DFT results

According to r²SCAN, intermetallic TiNi<sub>2</sub>CuAl<sub>2</sub> (Amm2, #38) has a density of states within about 0.4 eV of the Fermi level of 0.668 states/eV per atom.
According to GGA-PBEsol, neutral V<sub>Pd</sub> (next to 2 Au, 6 Pd and 4 Zn) in intermetallic Pd<sub>5</sub>Au<sub>2</sub>Zn<sub>2</sub> (C2/m, #12) (36-atom simulation cell) has a density of states within about 0.4 eV of the Fermi level of 0.502 states/eV per atom.